First-principles data

r²SCAN run on Ag4Sb2O5 (Pnna), (001) surface finished: surface formation energy = 0.28 J/m^2
r²SCAN run on Cu₃Ag₃P₂S₈ (P1, No. 1) finished: modulus of rigidity = 23 GPa, elastic modulus = 61 GPa
the study of a defect in HSE06 (with r2SCAN's lattice and size correction) run on MoCu₂O₄ (Fddd, No. 70), Ti at the Mo position (Ti_{Mo}) finished: acceptor transition level of the defect above the valence band maximum (HSE06) = 0.85 eV, min(ET − EV, EC − ET) for the deepest defect level in HSE06 = 1.22 eV
HSE06+D3 run on ZnTe (zinc telluride) (F4̄3m, No. 216) finished: theoretical minimum direct energy gap = 2.43 eV, density = 5.81 g/cc, E_compound − E_competing phases = -322 meV/atom; vs lab value: band gap 2.2 eV (approximate), density 5.636 g/cm³ (cubic, single crystal, 298 K)
r²SCAN run on PbCa₁₇Sr₉O₂₇ (R3m, No. 160) finished: total magnetic moment per atom = 0.00 μB/atom
r²SCAN run on Fe2IrSi (F-43m) finished: total magnetic moment per atom = 1.28 μB/atom
r2SCAN+rVV10 run on Th3P4-type Th₃Sb₄ finished: elongation of the equilibrium crystal habit = 1, flatness of the crystal's equilibrium form = 1, weighted surface energy of the Wulff shape = 1.16 J/m^2, formation energy at a particle size of 5 nm = -0.851 eV/atom, sphericity of the Wulff shape = 0.98, area fraction of {100} facets in the Wulff shape = 8 %
r2SCAN+rVV10 run on AlNiGe (F4̄3m, No. 216) finished: K0 = 140 GPa
r²SCAN run on AuSc7In8F48 (R-3) (remark: the magnetic order is undecided) finished: total magnetic moment per atom = 0.03 μB/atom
r2SCAN+rVV10 run on Bi₂Au₂Ba (P2₁/m, No. 11), (111) facet finished: surface formation energy = 0.64 J/m^2
r2SCAN+rVV10 run on Cu2SnSe2S (Cmc21) finished: lowest antisite pair formation energy = 1.09 eV
r²SCAN run on Pt₅Ba (P6/mmm, No. 191) finished: volume per atom = 19.4 Å3/atom
r²SCAN run on Nb₅Ta₂Ti₄ (P1̄, No. 2) finished: density = 8.68 g/cc, E_compound − E_competing phases = 42 meV/atom, cohesive energy Ec = 6.03 eV/atom, DOS(EF) = 1.46 per eV per atom
r²SCAN run on CdCaO₂ (P4/mmm, No. 123) finished: enthalpy of formation = -2.26 eV/atom
r²SCAN run on CaSmAlO4 (I4mm), (110) surface finished: surface formation energy = 1.47 J/m^2
r²SCAN run on SrCsP (P4/nmm, No. 129) finished: density = 3.56 g/cc, E_compound − E_competing phases = -63 meV/atom, cohesive energy Ec = 2.87 eV/atom